Calculated properties

1. ordered Cd<sub>0.25</sub>Mg<sub>0.75</sub>S<sub>0.5</sub>Te<sub>0.5</sub> [Pm, no. 6]: HSE06 hybrid DFT theoretical bandgap energy 1.9 eV
2. ordered MgS<sub>0.4</sub>Te<sub>0.6</sub> [I-4m2, no. 119], sheared by +1.8% between the [110] and [001] axes: HSE12 theoretical bandgap energy 3.4 eV
3. HfSi<sub>3</sub>C<sub>4</sub> [P-4m2, no. 115], at the lattice parameters of TiSi<sub>3</sub>C<sub>4</sub>: GLLB-SC theoretical bandgap energy 1.3 eV
4. Mg<sub>2</sub>Er [Fd-3m, no. 227]: HSE06 hybrid DFT theoretical bandgap energy 0.0 eV
5. TaTi<sub>3</sub>CN<sub>3</sub> [P-6m2, no. 187]: HSE06 hybrid DFT theoretical bandgap energy 0.0 eV
6. MnCoNi<sub>2</sub>Te<sub>8</sub> [C2/m, no. 12]: PBEsol+SOC (remark: not the ground state) theoretical bandgap energy 0.0 eV
7. ZrSSe [P21/m]: optB86b-vdW theoretical bandgap energy 0.6 eV; vs measured: ZrSSe (P-3m1): band gap = 1.46 eV (single crystal, n-type, approximate)
8. ScInGaN<sub>3</sub> [P3m1, no. 156]: QSGW theoretical bandgap energy 3.1 eV
9. CrB<sub>4</sub> [Immm, no. 71]: MVS theoretical bandgap energy 0.0 eV
10. KAlSe<sub>2</sub> [R-3m, no. 166]: SCAN theoretical bandgap energy 2.4 eV
11. CaC<sub>2</sub> [P4<sub>2</sub>/mnm, no. 136]: HSE06 hybrid DFT theoretical bandgap energy 3.1 eV
12. VAsP [C2/m], on the lattice of NbAsP: DFT-LDA theoretical bandgap energy 0.0 eV
13. AuGaSSe [I2<sub>1</sub>2<sub>1</sub>2<sub>1</sub>, no. 24], at the lattice parameters of AgGaSSe: HSE06 hybrid DFT theoretical bandgap energy 0.7 eV
14. ordered ZnSe<sub>0.75</sub>Te<sub>0.25</sub> [I-42m, no. 121]: HSE06 hybrid DFT theoretical bandgap energy 2.2 eV
15. SrRhGa6 [P4/mmm]: HSE12s theoretical bandgap energy 0.0 eV
16. ScZnGaIn [Pmmm, no. 47]: r2SCAN meta-GGA theoretical bandgap energy 0.0 eV
17. Ba<sub>4</sub>Ge<sub>3</sub>O<sub>10</sub> [I4/mmm, no. 139], uniaxial strain ∥ [110]: +1.5%: GGA-PBEsol theoretical bandgap energy 0.5 eV
18. ordered MgMnSi<sub>0.75</sub>Ge<sub>0.25</sub> [I4mm, no. 107], uniaxial strain ∥ [110]: +0.5%: r2SCAN+rVV10 (remark: not the ground state) theoretical bandgap energy 0.0 eV
19. ordered GaP<sub>0.25</sub>As<sub>0.25</sub>Sb<sub>0.5</sub> [I-4, no. 82]: DFT-LDA theoretical bandgap energy 0.2 eV
20. Ba4SrAu2S7O [Cm]: RS-DDH theoretical bandgap energy 1.4 eV
21. ordered Na<sub>0.5</sub>Li<sub>0.5</sub>SrCl<sub>3</sub> [R3, no. 146]: r2SCAN meta-GGA theoretical bandgap energy 6.1 eV
22. ordered ZnGeP<sub>0.5</sub>As<sub>1.5</sub> [C2, no. 5]: RS-DDH theoretical bandgap energy 1.0 eV
23. NbNiPt [C2/c, no. 15], +4.5% (001) biaxial strain, out-of-plane dimension fixed: HSEsol theoretical bandgap energy 0.0 eV
24. ordered Si<sub>0.5</sub>Ge<sub>0.5</sub> [Pmm2, no. 25]: HSE06 hybrid DFT theoretical bandgap energy 1.1 eV; vs measured: Si0.5Ge0.5 (alloy, amorphous): optical gap = 1.45 eV (film, hydrogenated a-Si,Ge:H, about 50 at.% Ge, glow discharge, Tauc plot)